Simulation summary

## amorphous InGaZnO₄ cooled from the melt at 3 K/ps, Zn atom (bonded to 4 O and 1 H; to 5 O without the defect; 1.76 Å from the defect) at an O vacancy holding one H (charge -1; as H on metal; the missing O was bonded to 1 In, 1 Ga and 1 Zn; nearest metals In at 1.7 Å, Ga at 1.8 Å, Zn at 2.1 Å, Zn at 2.8 Å and Ga at 3.1 Å)
r2SCAN results
remark: not checked against measurements; a learned potential made the glass; metals trap two of the electrons, and in HSE06 such forms are almost never as stable as charge +1; without the cell's charged background, about 0.2 eV higher per unit of positive charge; with the core hole its sign may differ
initial-state Zn 1s binding-energy shift (relative to its element's mean in the defect-free film): 0.14 eV
initial-state Zn 1s binding-energy shift (relative to the same atom without the defect): -0.03 eV